Computed values

[BLYP] ordered YCuTe1.5S0.5 in Cm: E_mix (ref. YCuS2 and YCuTe2, both P3m1) = 46.06 meV/atom